Computed values

Formula & Symmetry & System & Functional & Remark & Result \\
\hline
alpha-GaN & - & (V$_{Ga}$–B$_{Ga}$) defect complex, charge 0, C1 symmetry, local vibrational mode: the 2nd highest of 6 & r2SCAN & the ground state's spin is unsure; may lie within the host's longitudinal optical band & change in harmonic wavenumber when the defect's boron-11 atom is replaced by boron-10 14.6 cm-1 \\
cubic BAs & F-43m, #216 & (C$_{As}$–C$_{As}$) defect complex, charge 0, Cs symmetry, local vibrational mode: the 3rd highest of 12 found about its light atoms & r2SCAN & the structure may be metastable in r2SCAN; a nearby empty level may soften the modes too much; further local modes may be missing & change in harmonic wavenumber when both of the defect's carbon-12 atoms are replaced by carbon-13 -20.2 cm-1 \\
4H-SiC & P63mc & interstitial C next to interstitial O, 4H polytype, charge -1, Cs symmetry, local vibrational mode: the 4th highest of 5 found about its light atoms, mostly of atoms other than the defect's C and O, in a phonon gap & r2SCAN & its lab check passed, but had no case like this & harmonic isotope shift ν(¹³C) − ν(¹²C) for substitution of the defect C atom -1.5 cm-1; isotopic shift in harmonic frequency when the defect's ¹⁶O is replaced by ¹⁸O -1.1 cm-1 \\
wurtzite ZnO & P63mc & Al on Zn's site next to Cu on Zn's site, charge 0, C1 symmetry, local vibrational mode: the 2nd highest of 7, mainly a stretch of O-Al & r2SCAN & its lab check passed, but had no case like this; the structure may be metastable in r2SCAN & ¹⁶O → ¹⁸O isotope shift of the harmonic frequency for an O atom 1.79 Å from the defect Al atom -9.6 cm-1 \\
zinc-blende InP & F-43m & Be on In's site next to N on P's site, charge +2, Cs symmetry, local vibrational mode: the 2nd highest of 9 found about its light atoms & r2SCAN & - & change in harmonic vibrational frequency on ¹⁵N labelling of the ¹⁴N atom of the defect -7.6 cm-1 \\
zinc-blende GaP & F-43m, #216 & (H$_{i}$–S$_{P}$) defect complex, charge 0, C3v symmetry, local vibrational mode: the 2nd highest of 3 found about its light atoms, a bend or wag of H across its bond to Ga, 2-fold degenerate & r2SCAN & - & change in harmonic wavenumber upon deuteration at the defect's H site -231.1 cm-1; harmonic frequency ratio r = ω(H)/ω(D) for deuterium substitution of the defect's hydrogen 1.392 \\
zinc-blende GaAs & F-43m, #216 & (V$_{As}$–B$_{Ga}$) defect complex, charge +1, Cs symmetry, local vibrational mode: the 3rd highest of 3 & r2SCAN & - & change in harmonic wavenumber when the defect's boron-11 atom is replaced by boron-10 16.5 cm-1 \\
HfZrO4 & Pc & Mg on Hf's site next to N on O's site, polar orthorhombic phase, Hf and Zr in alternate (001) planes, charge +2, at a 3-fold site of O, C1 symmetry, local vibrational mode: the 2nd highest of 2, an asymmetric O-N-O stretch & r2SCAN & its lab check passed, but had no case like this & change in harmonic vibrational frequency on ¹⁵N labelling of the ¹⁴N atom of the defect -18.3 cm-1 \\
tetragonal SnO & - & (H$_{i}$–V$_{Sn}$) defect complex, charge -1, C1 but nearly Cs symmetry, local vibrational mode: the 2nd highest of 3, a bend or wag of H across its bond to O & r2SCAN & - & change in harmonic wavenumber upon deuteration at the defect's H site -190.4 cm-1; harmonic frequency ratio r = ω(H)/ω(D) for deuterium substitution of the defect's hydrogen 1.328; ¹⁶O → ¹⁸O isotope shift of the harmonic frequency for an O atom 0.97 Å from the defect H atom -3.7 cm-1 \\
zinc-blende ZnTe & - & (H$_{i}$–V$_{Te}$) defect complex, charge +1, C2v symmetry, local vibrational mode: the highest of 4 found about its light atoms, an asymmetric Zn-H-Zn stretch & r2SCAN & rough, as the stretch pulls hard on its neighbours & change in harmonic wavenumber upon deuteration at the defect's H site -317.0 cm-1; harmonic frequency ratio r = ω(H)/ω(D) for deuterium substitution of the defect's hydrogen 1.411 \\
rhombohedral LaAlO3 & R-3c & Hf on Al's site next to interstitial H, charge +1, C1 symmetry, local vibrational mode: the highest of 4, an asymmetric La-H-La stretch & r2SCAN & may depend on the cell's size and k-points & change in harmonic wavenumber upon deuteration at the defect's H site -308.8 cm-1; harmonic frequency ratio r = ω(H)/ω(D) for deuterium substitution of the defect's hydrogen 1.379 \\
molybdenite (MoS$_{2}$) & P6$_{3}$/mmc, #194 & (Re$_{Mo}$–C$_{S}$) defect complex, 2H polytype, at the measured lattice, charge 0, Cs symmetry, local vibrational mode: the 2nd highest of 3 & r2SCAN & - & harmonic isotope shift ν(¹³C) − ν(¹²C) for substitution of the defect C atom -22.0 cm-1 \\
zinc-blende CdTe & - & (H$_{i}$–Ag$_{Cd}$) defect complex, charge 0, C3v symmetry, local vibrational mode: the highest of 2, mainly a stretch of Te-H & r2SCAN & - & change in harmonic wavenumber upon deuteration at the defect's H site -506.0 cm-1; harmonic frequency ratio r = ω(H)/ω(D) for deuterium substitution of the defect's hydrogen 1.408 \\
HfSiO$_{4}$ & I4$_{1}$/amd, #141 & (La$_{Hf}$–B$_{Si}$) defect complex, charge -1, Cs symmetry, local vibrational mode: the 2nd highest of 2, mostly of atoms other than the defect's B, in a phonon gap & r2SCAN & its lab check passed, but had no case like this; may lie within the host's longitudinal optical band & change in harmonic wavenumber when the defect's boron-11 atom is replaced by boron-10 2.7 cm-1 \\
2H-WS$_{2}$ & P6$_{3}$/mmc, #194 & C$_{S}$, 2H polytype, at the measured lattice, charge -2, C3v symmetry, local vibrational mode: the 2nd highest of 3 & r2SCAN & - & harmonic isotope shift ν(¹³C) − ν(¹²C) for substitution of the defect C atom -22.4 cm-1 \\
cubic diamond (C) & - & (C$_{i}$–C$_{i}$) defect complex, charge -1, C1 symmetry, local vibrational mode: the 5th highest of 9 found about its light atoms & r2SCAN & - & change in harmonic wavenumber when both of the defect's carbon-12 atoms are replaced by carbon-13 -8.8 cm-1 \\
hexagonal La$_{2}$O$_{3}$ & P-3m1, #164 & (Sr$_{La}$–Si$_{La}$) defect complex, charge 0, C1 but nearly Cs symmetry, local vibrational mode: the 2nd highest of 4 & r2SCAN & its lab check passed, but had no case like this & harmonic vibrational frequency shift on substituting ³⁰Si for the defect's ²⁸Si -13.3 cm-1 \\
wurtzite AlN & P6$_{3}$mc, #186 & (Y$_{Al}$–B$_{Al}$) defect complex, charge 0, Cs symmetry, local vibrational mode: the 2nd highest of 3 & r2SCAN & may lie within the host's longitudinal optical band & change in harmonic wavenumber when the defect's boron-11 atom is replaced by boron-10 24.4 cm-1 \\
HfO$_{2}$ & Pca2$_{1}$, #29 & (H$_{i}$–Y$_{Hf}$) defect complex, charge -2, C1 symmetry, local vibrational mode: the 2nd highest of 3 & r2SCAN & - & change in harmonic wavenumber upon deuteration at the defect's H site -336.8 cm-1; harmonic frequency ratio r = ω(H)/ω(D) for deuterium substitution of the defect's hydrogen 1.373 \\
monoclinic Ga$_{2}$O$_{3}$ & - & (Si$_{Ga}$–Be$_{Ga}$) defect complex, charge 0, at a 4-fold site of Ga, C1 symmetry, local vibrational mode: the 3rd highest of 4 & r2SCAN & its lab check passed, but had no case like this; may lie within the host's longitudinal optical band & harmonic vibrational frequency shift on substituting ³⁰Si for the defect's ²⁸Si -8.3 cm-1; ¹⁶O → ¹⁸O isotope shift of the harmonic frequency for an O atom 1.67 Å from the defect Si atom -4.7 cm-1 \\
diamond-cubic Ge & - & (F$_{i}$–B$_{Ge}$) defect complex, at the measured lattice, charge 0, Cs symmetry, local vibrational mode: the 3rd highest of 4 & r2SCAN & - & change in harmonic wavenumber when the defect's boron-11 atom is replaced by boron-10 25.8 cm-1 \\
2H-WSe$_{2}$ & P6$_{3}$/mmc, #194 & (H$_{i}$–V$_{W}$) defect complex, 2H polytype, at the measured lattice, charge -2, Cs but nearly C2v symmetry, local vibrational mode: the 3rd highest of 3, a bend or wag of H across its bonds to W and W & r2SCAN & - & change in harmonic wavenumber upon deuteration at the defect's H site -239.6 cm-1; harmonic frequency ratio r = ω(H)/ω(D) for deuterium substitution of the defect's hydrogen 1.410 \\
ZrSiO4 & I41/amd & interstitial H, charge +1, C1 symmetry, local vibrational mode: the highest of 4, mainly a stretch of O-H & r2SCAN & rough, as the stretch pulls hard on its neighbours & change in harmonic wavenumber upon deuteration at the defect's H site -867.5 cm-1; harmonic frequency ratio r = ω(H)/ω(D) for deuterium substitution of the defect's hydrogen 1.373; ¹⁶O → ¹⁸O isotope shift of the harmonic frequency for an O atom 1.00 Å from the defect H atom -10.4 cm-1 \\
α-quartz GeO$_{2}$ & - & (Si$_{Ge}$–Hf$_{Ge}$) defect complex, charge 0, C1 symmetry, local vibrational mode: the 9th highest of 9, in a phonon gap & r2SCAN & its lab check passed, but had no case like this & harmonic vibrational frequency shift on substituting ³⁰Si for the defect's ²⁸Si -2.1 cm-1 \\